First-principles data

| Crystal | Symmetry | Method | Remark | ΔH_mix relative to Cs₄H₃Br (Pmmm) and Cs₄F₃Br (Pmmm) [meV atom⁻¹] |
|---|---|---|---|---|
| Cs₄H₂FBr | No. 47 | rMS-RPBEl | doubtful: it includes the strain energy of another functional's geometry | -5.646 |